DFT results

* CaHPO4·2H2O [Cc]: r2SCAN+rVV10 elastic tensor component C11 115 GPa, elastic tensor component C12 32.9 GPa, elastic tensor component C13 24.0 GPa, elastic tensor component C22 101 GPa, elastic tensor component C23 52.1 GPa, elastic tensor component C33 81.4 GPa